DFT results

amorphous InGaZnO4 (cooled at 270 K/ps), O atom (neighbours Zn at 1.92 Å (which has 4 O), Zn at 2.08 Å (4 O), In at 2.16 Å (5 O), In at 2.28 Å (5 O); 3.24 Å from the defect) at an O vacancy (charge +2; the missing O was bonded to 1 In, 1 Ga and 1 Zn; nearest metals In at 2.6 Å, Zn at 2.7 Å, Zn at 2.8 Å, Ga at 2.9 Å and In at 3.1 Å) by r2SCAN with a full core hole (remark: such values missed their lab check; a learned potential made the glass; includes a lasting rearrangement of the glass) -> O K-edge NEXAFS onset shift referenced to the same atom without the defect 0.39 eV, O K-edge XANES centroid shift (same atom, with defect minus without) -0.11 eV
amorphous indium-gallium oxide (3:1 In:Ga), O atom (bonded to 3 In and 1 Ga; to 2 In and 1 Ga without the defect; 3.43 Å from the defect) at interstitial H (charge -1; as a hydroxyl; nearest metals In at 2.6 Å, In at 2.6 Å, In at 3.0 Å, In at 3.0 Å and Ga at 3.2 Å) by r2SCAN (remark: not checked against measurements; a learned potential made the glass; it may ionize in a larger cell; metals trap two of the electrons, and in HSE06 such forms are almost never as stable as charge +1; includes a lasting rearrangement of the glass; without the cell's charged background, about 0.2 eV higher per unit of positive charge; with the core hole its sign may differ) -> O 1s BE shift (initial state only) vs. mean O BE of the defect-free film 0.62 eV, O 1s BE shift (initial state only, same atom, defective minus pristine) 0.42 eV
amorphous mixed oxide of indium, gallium and zinc in the atomic proportions 4:1:1, O atom (bonded to 2 In and 1 Ga; 2.33 Å from the defect) at interstitial H (charge +1; as a hydroxyl; nearest metals Ga at 2.3 Å, Ga at 2.6 Å, In at 2.7 Å, Zn at 3.2 Å and In at 3.2 Å) by LAK on r2SCAN geometries (remark: such values missed their lab check; a learned potential made the glass) -> electric quadrupole coupling constant C_Q of the O-17 nucleus 3.65 MHz
low-cristobalite SiO2(101) (single-silanol coverage: 4.9 nm⁻²), band of the bend of OH bonded to Si (mixed with the Si-O stretch of OH bonded to Si; motion of the slab's own bonds; the lower in wavenumber of 2 such; 2 modes per cell) at the reacting site before the step O-HfCl3* + glycol → O-HfCl2(OCH2CH2OH)* + HCl (earlier: HfCl4 binds at O-H and loses Cl as HCl), in-plane cell area of 1.6 nm² by r2SCAN+rVV10 (remark: not checked against measurements; less sure, as it couples to atoms that were held) -> IR intensity per cell with the field normal to the surface 57 km/mol